DFT results

| crystal | system | functional | remark | ¹⁷O quadrupolar coupling constant C_Q [MHz] | asymmetry parameter η of the electric field gradient tensor |
|---|---|---|---|---|---|
| amorphous InGaZnO4 (a-InGaZnO4) | O atom (bonded to 1 In, 1 Ga and 1 Zn; 2.97 Å from the defect) at interstitial H (charge -1; as a hydroxyl; nearest metals Zn at 2.5 Å, Zn at 2.5 Å, Ga at 2.7 Å, In at 2.9 Å and Ga at 3.0 Å) | DFT (r2SCAN) | such values missed their lab check; a learned potential made the glass; it may ionize in a larger cell; metals trap two of the electrons, and in HSE06 such forms are almost never as stable as charge +1 | 5.03 | 0.14 |